Computed values

According to B3LYP-D4/C-PCM, nucleophilic cleavage of the Ge–O bond in GeH3-OH by aqueous F⁻ (3 extra explicit H2O, [etchant] = 1 M, associative pathway) (remark: this method missed its lab check; rough, as its top isn't a saddle) has a Gibbs free energy increase at 25 °C between the two points that define the ωB97M-V barrier of 83.6 kJ mol⁻¹.
At the r²SCAN ΔSCF level, Ge on N's site in wurtzite GaN (space group P63mc) (charge -1, atom: Ga with 3 N at 1.96 Å and 1 Ge at 2.21 Å, 2.2 Å from the defect) (remark: such values missed their lab check, which had only other elements) shows a change in gallium 2p binding energy from its perfect-crystal value of -0.96 eV, an initial-state term of ΔE_B(Ga 2p) (defective minus perfect crystal) of -0.64 eV and a core-hole screening component of the gallium 2p XPS chemical shift vs. the defect-free crystal of -0.32 eV.